According to the study of doping limits (r²SCAN, against HSE06's band edges), ordered Mg₀.₆₂₅Zn₀.₃₇₅O (I4/mmm) has a p-type dopability limit above the valence band edge of -0.02 eV and an n-type Fermi-level limit below EC of 0.61 eV.
At the the study of doping limits (r²SCAN, against HSE06's band edges) level, Nb₃TiO₆ (R3̄) shows a p-type dopability limit above the valence band edge of -0.13 eV and an n-type Fermi-level limit below EC of -0.37 eV.